RbAgSiCl6 [P312, trigonal] | PBEsol+D3(BJ) | theoretical minimum direct energy gap 2.543 eV